r2SCAN+D3(BJ) run on AgPSe [Pnma], (001) plane strained biaxially by +1.6% finished: density of states within about 0.4 eV of the Fermi level = 0.135 states/eV per atom